DFT results

cubic Nb-Co compound NbCo2 (No. 227), neutral Nb vacancy, 24-atom cell, Co-rich growth conditions
functional: PET-OMat-S (machine-learned potential)
defect formation energy: 1.75 eV

GaAlP2 (P-4m2), neutral Al-on-Ga antisite, 32-atom cell, from the pure elements
functional: PBEsol+D3(BJ)
remark: doubtful: it includes the strain energy of another functional's geometry
defect formation energy: -0.34 eV

tetragonal ordered Sc0.5Al0.25Ga0.25N (No. 123), neutral antisite Al on the Sc sublattice, 32-site supercell, all Δμ = 0 relative to the elemental phases
functional: LAK
remark: doubtful: it includes the strain energy of another functional's geometry
defect formation energy: 1.28 eV

hexagonal ordered Hg0.5Zn0.5Te (No. 186), neutral antisite Zn on the Hg sublattice, 32-site supercell, all Δμ = 0 relative to the elemental phases
functional: PET-OMAD-S (machine-learned potential)
defect formation energy: -0.57 eV

cubic Be-Mn-Co compound Be2MnCo (No. 225), neutral antisite Mn on the Be sublattice, 32-site supercell, all Δμ = 0 relative to the elemental phases
functional: MACE-MPA-0 (machine-learned potential)
defect formation energy: 0.64 eV

rhombohedral scandium yttrium oxide Sc4Y2O9 (No. 146), neutral Y vacancy (7-fold site), 60-site supercell, all Δμ = 0 relative to the elemental phases
functional: r2SCAN+D3(BJ)
remark: doubtful: it includes the strain energy of another functional's geometry
defect formation energy: 13.72 eV

HfSSe, neutral antisite Se on the S sublattice in a sheet, 36-site supercell, all Δμ = 0 relative to the elemental phases
functional: SCAN
remark: doubtful: it includes the strain energy of another functional's geometry
defect formation energy: 0.45 eV

rhombohedral ordered Ge1.5Si1.5N4 (No. 166), neutral Ge vacancy (4-fold site), 28-site supercell, all Δμ = 0 relative to the elemental phases
functional: DFT-PBE
defect formation energy: 7.49 eV

monoclinic ordered SnS1.5Se0.5 (No. 8), neutral antisite S on the Se sublattice (site 2 of 2), 24-site supercell, all Δμ = 0 relative to the elemental phases
functional: DFT (LDA)
remark: doubtful: it includes the strain energy of another functional's geometry
defect formation energy: -0.27 eV

hexagonal tungsten molybdenum titanium selenide WMo2TiSe8 (No. 187), neutral Mo vacancy, 36-site supercell, all Δμ = 0 relative to the elemental phases
functional: PBE+D3(BJ)
defect formation energy: 5.50 eV

orthorhombic palladium platinum sulfide PdPt3S4 (No. 69), neutral antisite Pd on the Pt sublattice (site 2 of 2), 24-site supercell, all Δμ = 0 relative to the elemental phases
functional: r2SCAN+rVV10
remark: doubtful: it includes the strain energy of another functional's geometry
defect formation energy: 0.13 eV

monoclinic Al2As5Ga5P2 (No. 8), neutral Ga vacancy (site 5 of 5), 42-site supercell, all Δμ = 0 relative to the elemental phases
functional: DFT-PBE
defect formation energy: 3.93 eV

cubic Sc-Hf-Fe compound ScHfFe4 (No. 216), neutral Sc vacancy, 24-site supercell, all Δμ = 0 relative to the elemental phases
functional: MACE-MPA-0 (machine-learned potential)
defect formation energy: 2.88 eV

SnCdSeTe (R3m), neutral Sn-on-Te antisite, 28-atom cell, from the pure elements
functional: r2SCAN+SOC
remark: doubtful: it includes the strain energy of another functional's geometry
defect formation energy: 1.47 eV

Cr2V2O7 (C2/m), neutral V-on-Cr antisite, 33-atom cell, from the pure elements
functional: DFT-PBE
defect formation energy: -0.73 eV

In4O3Te3 (P1), neutral H interstitial, 30-atom cell, from the pure elements
functional: MACE-MPA-0 (machine-learned potential)
defect formation energy: -0.37 eV

orthorhombic O4SiZr (No. 44), neutral Si vacancy, 36-site supercell, all Δμ = 0 relative to the elemental phases
functional: DFT (r2SCAN)
remark: doubtful: it includes the strain energy of another functional's geometry
defect formation energy: 14.40 eV

monoclinic W-Ag compound W3Ag (No. 10), neutral Ag vacancy, 24-atom cell, Ag-rich growth conditions
functional: MACE-MPA-0 (machine-learned potential)
defect formation energy: 0.58 eV

monoclinic PtS3Se3Sn2 (No. 8), neutral antisite Se on the S sublattice (site 2 of 3), 36-site supercell, all Δμ = 0 relative to the elemental phases
functional: r2SCAN+rVV10
defect formation energy: 0.23 eV

tetragonal barium lead titanium oxide BaPbTi2O6 (No. 107), neutral Li in an interstitial position, 30-site supercell, all Δμ = 0 relative to the elemental phases
functional: DFT-PBEsol
defect formation energy: 0.02 eV

tetragonal ordered Hf0.75Ti0.25O2 (No. 121), neutral O self-interstitial, 24-site supercell, all Δμ = 0 relative to the elemental phases
functional: DFT-PBEsol
remark: doubtful
defect formation energy: 1.68 eV

orthorhombic C3N3NbTa5 (No. 44), neutral N vacancy (next to 5 Ta), 36-site supercell, all Δμ = 0 relative to the elemental phases
functional: DFT-PBE
remark: doubtful: it includes the strain energy of another functional's geometry
defect formation energy: 2.69 eV

monoclinic Al4O8Si (No. 12), neutral O self-interstitial, 26-site supercell, all Δμ = 0 relative to the elemental phases
functional: PBEsol+D3
defect formation energy: 1.59 eV

trigonal tantalum tungsten sulfide TaWS4 (No. 164), neutral S vacancy (site 1 of 4), 36-site supercell, all Δμ = 0 relative to the elemental phases
functional: PBE+D3(BJ)
defect formation energy: 3.21 eV

InAlO3 (R3m), neutral Al vacancy, 35-atom cell, from the pure elements
functional: DFT-PBE
defect formation energy: 10.75 eV

rhombohedral scandium indium gallium oxide ScInGa2O6 (No. 146), neutral Sc vacancy, 40-site supercell, all Δμ = 0 relative to the elemental phases
functional: DFT-PBEsol
defect formation energy: 12.94 eV

rhombohedral ordered Sn0.5Ge0.5 (No. 166), neutral antisite Sn on the Ge sublattice, 28-atom cell, Sn-rich growth conditions
functional: DFT-PBE
defect formation energy: 0.13 eV

antiperovskite CSc3Sn, neutral Sn vacancy, 35-site supercell, all Δμ = 0 relative to the elemental phases
functional: LAK
remark: doubtful: it includes the strain energy of another functional's geometry
defect formation energy: 4.47 eV

rhombohedral zirconium tantalum carbide Zr3TaC4 (No. 166), neutral Zr vacancy (site 2 of 2), 32-site supercell, all Δμ = 0 relative to the elemental phases
functional: PET-OMat-S (machine-learned potential)
defect formation energy: 8.38 eV

rock-salt NTi (No. 225), neutral O in an interstitial position, 32-atom cell, N-rich growth conditions
functional: DFT-PBE
defect formation energy: 2.38 eV

MoVS2Se2 (P-6m2), neutral Mo-on-S antisite, 24-atom cell, from the pure elements
functional: rev-vdW-DF2
defect formation energy: 4.59 eV

trigonal CdIMgP (No. 156), neutral P vacancy, biaxial ε∥ = -1%, (0001) plane in the ordered lattice's basis, cell size 36 atoms, μi at pure-element values
functional: PET-OMat-S (machine-learned potential)
defect formation energy: 1.29 eV